Computed values

crystal & theory & d$_{TS}$(Mo-N), breaking bond [angstrom] & magnitude of the imaginary frequency at the transition state in the rigid-slab approximation [1/cm] & net Bader charge of the adsorbate at the transition state [e] & ZPE difference between transition state and initial state [eV] \\
\hline
fragmentation of surface-bound Mo(NH)F$_{5}$ into surface-bound MoF$_{5}$ and NH on the (001) face of beta-Mo$_{2}$N terminated by molybdenum and nitrogen & rev-vdW-DF2 & 2.21 & 68 & -2.01 & -0.03 \\